First-principles data

At the HSE06 on r2SCAN geometries level, an In atom (bonded to 5 O and 1 H; to 6 O without the defect; 2.16 Å from the defect) at an O vacancy holding two H (charge +2; as one H on metal and a hydroxyl; the missing O was bonded to 3 In and 1 Zn; nearest metals Zn at 1.7 Å, In at 2.2 Å, In at 2.3 Å, In at 2.5 Å and Zn at 3.0 Å) in non-crystalline InGaZnO₄ (remark: such values missed their lab check, which had only other elements; a learned potential made the glass) shows a quadrupole coupling C_Q of ¹¹⁵In of -209 MHz.